{"compound": "the gas-phase ligand exchange RhF6 + Ga(CH3)3 → Rh(CH3)F5 + Ga(CH3)2F", "method": "ωB97X-D3(BJ)", "remark": "a species has a lower, rearranged form; a species is a high-lying quartet, not what would really form", "r(Rh–C) for the bond formed in the first product [angstrom]": 2.12, "Mayer bond order between the newly bonded Rh and C atoms in the first product": 0.80, "q_Rh (Hirshfeld, product 1) [e]": 0.90}